Crystal	Symmetry	Case	Theory	Remark	Result
SiClF$_{3}$ on the mixed cobalt/silicon-terminated CoSi$_{2}$ (110) surface	-	-	rev-vdW-DF2	this method missed its lab check on binding energies	harmonic free energy of adsorption at 10 Pa (200 °C) 0.87 eV; harmonic free energy of adsorption at 10 Pa (300 °C) 1.10 eV; harmonic free energy of adsorption at 10 Pa (400 °C) 1.32 eV
hydroxylated anatase TiO$_{2}$(001) slab with 4.7 terminally bound OH per nm² of surface	-	C atom (in C6H16N2Ti; bonded to 3 H and N; 2.2 Å above the adsorbate-free surface's top heavy atom) of the adsorbed product of the step O-H* + O-Ti(NEtMe)3* → (O)2Ti(NEtMe)2* + HNEtMe (earlier: Ti(NEtMe)4 binds at O-H and loses NEtMe as HNEtMe), adsorption density 0.78 nm⁻²	r2SCAN+rVV10	the real surface's full reconstruction is left out; the product may have lower forms	shortest bond length C-H 1.09 Å; longest bond length C-H 1.10 Å; bond length C-N 1.45 Å
rhombohedral LaAlO3	R-3c	Sr on La's site, net spin 1 μB at charge 0 and 0 μB at charge -1	DD-r2SCAN	such values missed their lab check	effective phonon energy (charge 0, along the 0/-1 configuration coordinate) 28 meV; relaxation energy (charge -1, from the geometry of charge 0) 1.16 eV; Huang Rhys factor (charge -1, from the geometry of charge 0) 30; effective phonon energy (charge -1, along the 0/-1 configuration coordinate) 32 meV; emission width at 0 K (electron capture at charge 0) 0.55 eV
Zr atom inserted into amorphous Ru$_{37}$Ta$_{37}$N$_{26}$	-	optimized from starting points in the largest free-volume pockets, avg. over sites	PBEsol on r2SCAN geometries	not checked against measurements; a learned potential made the glass	solution energy (against bulk Zr) -0.90 eV
FE Hf$_{0.5}$Zr$_{0.5}$O$_{2}$(001) (Pca2_1) between Si-terminated CoSi$_{2}$(001) plates with no voltage across them	-	8 cation planes thick, ordered alloy, fluorite-type CoSi2 strained to fit the film, abrupt single-domain model, polarization counted from cubic fluorite, with 1/2 O removed for each outermost cation at its top interface, polarized toward the top interface	TASK on r2SCAN+rVV10 geometries	not checked against measurements; the electrode is strained by up to 5.1%	shift of the top interface's electron barrier from the stoichiometric interface's -0.30 eV
amorphous SiO$_{2}$ with 4.1 OH/nm²	-	reaction O-H* + O-WCl5* → (O)2WCl4* + HCl (later ligand exchange; following O-H* + WCl6 → O-WCl5* + HCl; the grafted W is bonded to one O of the surface), 1.45 nm² simulation cell	r2SCAN+rVV10	may be largely strain; one patch of a glass that a learned potential made	length of the new W-O bond in the product 1.89 Å
the aqueous equilibrium [Cr(H2O)6]³⁺ + I⁻ ⇌ [CrI(H2O)5]²⁺ + H2O	-	-	r2SCAN-D4/SMD//B3LYP-D4 with 12 explicit outer waters	the same calculation in ωB97M-V/SMD missed its lab check; the method's mean absolute error on like measurements is 2.9 log units	log10 of the binding constant at 25 °C -4.1
Rh atom inserted into amorphous Si$_{4}$O$_{5}$N$_{2}$	-	defect charge -1, E$_{F}$ at mid-gap, mean over cells (lowest-energy site in each)	HSE06 on r2SCAN geometries	not checked against measurements; a learned potential made the glass	solution energy (against a free Rh atom) -2.32 eV
thermal ALD of Ti$_{5}$Si$_{3}$ on Si/Ti-terminated Ti$_{5}$Si$_{3}$(0001) using TiF$_{4}$, SiCl$_{4}$ and H$_{2}$ in sequence	-	doses: 10 Pa for 2 s then 100 Pa for 10 s then 100 Pa for 10 s, with 5 s purges	a mean-field microkinetic model on RPBE//rev-vdW-DF2 (worse than guessing on published processes)	this model missed its lab check; some by-products' volatility is assumed; etching; that may be false, as this functional puts deposition too far uphill	net Si growth per cycle (300 °C) -0.17 atoms/nm²; net Ti growth per cycle (300 °C) -0.29 atoms/nm²
gas-phase formation of B(CH$_{3}$)$_{3}$ and Al(CH$_{3}$)$_{2}$Br from BBr(CH$_{3}$)$_{2}$ and Al(CH$_{3}$)$_{3}$ via ligand exchange	-	-	PW6B95-D3(BJ)//ωB97X-D3(BJ)	not checked against measurements	reaction enthalpy at 298 K -85.0 kJ/mol
amorphous In-Ga-Zn oxide (In:Ga:Zn = 10:1:1)	-	Ga atom (bonded to 4 O; 3.36 Å from the defect) at interstitial H (charge +1; as a hydroxyl; nearest metals Zn at 2.5 Å, In at 2.7 Å, In at 2.8 Å, In at 2.8 Å and In at 3.4 Å)	r2SCAN	such values missed their lab check; a learned potential made the glass	quadrupole coupling C_Q of ⁷¹Ga 19.0 MHz; field-gradient asymmetry η 0.33
(Nd, Al) co-substituted perovskite BaTiO$_{3}$ (6 Nd on Ba sites and 6 Al on Ti sites per 8 formula units)	-	one quasi-random cell, stress-free, space group Ama2, pseudocubic axes a ≤ b ≤ c	PBEsol	the same calculation in PBEsol on the r2SCAN+rVV10 structure missed its lab check; its symmetry isn't settled; one mode may be slightly unstable	optical permittivity along a 5.02; optical permittivity along b 5.04; optical permittivity along c 5.04
EtCp/RuAl(110) (Al/Ru-terminated)	-	periodic surface cell of 1.77 square nanometres	rev-vdW-DF2	-	work function (0.6 per nm²) 4.34 eV; mean Bader charge per adsorbate (0.6 per nm²) -0.72 e; work function (1.1 per nm²) 3.99 eV; mean Bader charge per adsorbate (1.1 per nm²) -0.79 e; work function (1.7 per nm²) 3.65 eV; mean Bader charge per adsorbate (1.7 per nm²) -0.80 e
Ti substituting for Al at the Σ5 (310)[001] symmetric tilt grain boundary in θ-CuAl2	-	number of solute atoms per unit GB area = 2.2 nm⁻²	r2SCAN + Landauer transport	this method missed its lab check on pure metals' clean boundaries; may include another fault beside the boundary; may not be converged	specific resistance added to the clean boundary's 0.331 fΩ m²; specific resistance 0.833 fΩ m²; mean electron reflection probability 43.5 %; Landauer conductance per area 0.5221 ×10¹⁵ S/m²
bare Ir(111) surface	-	band of the bend of SiH bonded to three Ir (the higher in wavenumber of 2 such; one mode per cell) at the reacting site after the step SiH3* → SiH2* + H* (earlier: SiH4 dissociates at its bond to H), slab model with a cell area of 1.0 nm²	PBEsol	such values missed their lab check in r2SCAN+rVV10; one H had left the Si atom beforehand, which the equation doesn't show; the product may have lower forms	harmonic wavenumber 575 cm-1
gas-phase reaction Cu[MeC(NMe)2] + CH$_{3}$ → Cu(CH$_{3}$NC(CH$_{3}$)NCH$_{2}$) + CH$_{4}$	-	Me-amd: N,N'-dimethylacetamidinate	r2SCAN-D4//ωB97X-D3(BJ)	the same calculation in ωB97M-V missed its lab check on transition metals' reaction enthalpies	reaction enthalpy at 298 K -130.7 kJ/mol
regular Si-O bond near the interface of HfO2/nitrided SiO2 on Si(001)	-	1.4 Å into the amorphous SiO2 from interface 2, the first interface of SiO2 with HfO2, total charge 0, reaction: Si-O + H2 → Si-H + H-O	r2SCAN + harmonic transition-state theory	one path at one site in one model; an end point may not be fully relaxed; the path dips below its start; the reactants have a lower arrangement; only H's modes are counted, with one too many at the saddle; no tunnelling; not checked against measurements	kinetic isotope effect on the forward rate, hydrogen over deuterium (at 125 °C) 0.8; kinetic isotope effect on the forward rate, hydrogen over deuterium (at 400 °C) 1.1
amorphous In-Ga-Zn-O (In:Ga:Zn = 5:1:3)	-	O atom (bonded to 3 In and 1 Ga at 1.88 to 2.49 Å), defect-free, melt-quenched sample 5	LAK on r2SCAN geometries	such values missed their lab check; a learned potential made the glass	quadrupole coupling C_Q of ¹⁷O 2.39 MHz
zinc-blende GaP	-	Ga-on-P antisite, spin-polarized, total moment 2 μB at charge state 0 and 1 μB at charge state -1	HISS	the spin is unsure; this method missed its lab check	transition level above valence band (0/-1) 1.01 eV; transition level below conduction band (0/-1) 1.53 eV
non-crystalline Ga-Zn oxide of metal composition Ga:Zn = 5:1	-	Ga atom (bonded to 4 O at 1.83 to 1.90 Å), defect-free, melt-quenched sample 4	LAK on r2SCAN geometries	such values missed their lab check; a learned potential made the glass	quadrupole coupling C_Q of ⁷¹Ga 26.9 MHz
non-crystalline Ga-Zn oxide of metal composition Ga:Zn = 2:1	-	O atom (bonded to 3 Ga at 1.85 to 1.90 Å), defect-free, melt-quenched sample 6	LAK on r2SCAN geometries	such values missed their lab check; a learned potential made the glass	quadrupole coupling C_Q of ¹⁷O 5.43 MHz
alpha-Al2O3	R-3c	interstitial Mn, charge +3, 2 unpaired electrons, no free-carrier scattering, 1e20 defects/cm³, averaged over directions	r2SCAN + T-matrix and Boltzmann transport	this method missed its lab check on dopants that give free carriers; the defect's scattering is probably a little low; leaves out scattering by the defect's spin or reorientation	lattice thermal conductivity at 300 K (free paths limited by boundaries to 20 nm) 9.99 W/(m K); lattice thermal conductivity at 300 K (free paths limited by boundaries to 100 nm) 15.7 W/(m K); lattice thermal conductivity at 300 K (free paths limited by boundaries to 1000 nm) 23.3 W/(m K)
As$_{2}$Se$_{3}$ in non-crystalline form	-	reaction Se-Se + H2 → Se-H + H-Se of one molecule with one Se-Se bond, at one 2.36 Å bond picked as typical, with the attacked Se bonded to 1 Se and 1 As, and the leaving Se to 1 Se and 1 As at an angle of 97° to the bond, with the molecule beside it, before it reacts	r2SCAN+rVV10	a learned potential made the glass	distance from the attacked Se to the leaving Se 2.37 Å; distance from the attacked Se to the molecule's attacking H 3.21 Å; distance from the molecule's attacking H to the transferred H 0.75 Å; distance from the leaving Se to the transferred H 2.90 Å
an O vacancy near the interface of amorphous Al2O3 on bixbyite In2O3(001)	-	3.1 Å into the amorphous Al2O3 from interface 2, at a site bonded to 3 Al	HISS	one site in one model; one charge is only metastable; the same calculation in HSE06 missed its lab check	transition level above valence band of bixbyite In2O3 (+1/0) 4.06 eV